Crystal  Space group  System  Method  Remark  Result
Si(100)-2×1 saturated with one NH$_2$ and one H per dimer (NH$_2$ groups aligned on one side of the row)  -  band of the rock of CH3 bonded to N (mixed with the rock of CH3 bonded to C; the lower in wavenumber of 2 such; 6 modes per cell) at the reacting site after the step N-H* + Hf(NEtMe)4 → N-Hf(NEtMe)3* + HNEtMe, 1.2 nm² supercell  rev-vdW-DF2  the product may have lower forms  ω$_{harm}$ (intensity-weighted mean) 1080 1/cm
α-cristobalite SiO$_2$(101) surface with 4.9 single silanol groups per nm²  -  band of the umbrella of CH3 bonded to Si (2 modes per cell) at the reacting site after the step O-H* + SiMe3(OEt) → O-SiMe2(OEt)* + CH4, 1.6 nm² supercell  PBEsol  such values missed their lab check in r2SCAN+rVV10; the product may have lower forms  ω$_{harm}$ (intensity-weighted mean) 1222 1/cm
clean GaAs(110)  -  band of the umbrella of CH3 bonded to Si (3 modes per cell) at the reacting site after the step SiMe3(NMe2) → SiMe3* + NMe2*, 1.4 nm² supercell  rev-vdW-DF2  the product may have lower forms  ω$_{harm}$ (intensity-weighted mean) 1212 1/cm
hexagonal lanthanum sesquioxide  P-3m1  N substituting for O neighboring Si substituting for La, charge 0, at a 4-fold site of O, C1 but nearly Cs symmetry, local vibrational mode: the highest of 5, mainly a stretch of Si-N  HSE06 at r2SCAN's lattice  its lab check passed, but had no case like this  ω$_{harm}$ 878 1/cm
β-Si$_3$N$_4$(0001) (NH$_2$: 6.0 nm⁻², NH: 6.0 nm⁻²)  -  band of the antisymmetric C-H stretch of CH3 bonded to N (mixed with the antisymmetric C-H stretch of CH3 bonded to C; the higher in wavenumber of 2 such; 2 modes per cell) at the reacting site after the step N-H* + Mo(NtBu)2(NMe2)2 → N-Mo(NtBu)2(NMe2)* + HNMe2, 1.5 nm² supercell  PBEsol  such values missed their lab check in r2SCAN+rVV10; the product may have lower forms  ω$_{harm}$ (intensity-weighted mean) 3022 1/cm
clean (0001) surface of ruthenium  -  band of the bend of CH bonded to two C and Ru (mixed with the C-C stretch of CH bonded to two C and Ru; the 2nd highest in wavenumber of 7 such; 2 modes per cell) at the reacting site after the step C5H5* → C5H4* + H* (earlier: Cp is adsorbed alone), 1.0 nm² supercell  r2SCAN+rVV10  such values missed their lab check in r2SCAN+rVV10; the product may have lower forms  ω$_{harm}$ (intensity-weighted mean) 1241 1/cm
AlN(10-10) passivated with one NH$_2$ group on every outermost Al and one H atom on every outermost N  -  band of the Al-N stretch of NH bonded to Al and Hf (mixed with the bend of NH bonded to Al and Hf; twist of NH2 bonded to Al and Hf; one mode per cell) at the reacting site before the step N-H* + N-Hf(NH2)3* → (N)2Hf(NH2)2* + NH3 (earlier: HfCl4 binds at N-H and loses Cl as HCl, then NH3 replaces the grafted group's Cl with NH2, releasing HCl (three times)), 0.9 nm² supercell  r2SCAN+rVV10  -  harmonic vibrational wavenumber ν̃ 814 1/cm
GaN(10-10) passivated with one NH$_2$ group on every outermost Ga and one H atom on every outermost N  -  band of the bend of NH bonded to Ga and Hf (one mode per cell) at the reacting site after the step N-H* + HfCl4 → N-HfCl3* + HCl, 1.0 nm² supercell  PBEsol  the product may have lower forms  harmonic vibrational wavenumber ν̃ 995 1/cm